DFT results

lone Mg adatom on F/Si(111) with every first-layer Si atom bearing one F by rev-vdW-DF2 (remark: the same calculation in r2SCAN+rVV10 missed its lab check on barriers; an idealized termination) -> hopping diffusion barrier in the easiest direction 0.207 eV
ZnO:Sc with compensating cation vacancies, layered hexagonal with the layers fixed flat, cation-site fractions 12.5% Sc and 6.25% vacant, zero stress, one Zn39Sc6O48 special quasirandom structure (SQS) by r²SCAN+rVV10 -> mean Bader charge of Zn 1.31 e, mean Bader charge of Sc 2.05 e, mean Bader charge of O -1.32 e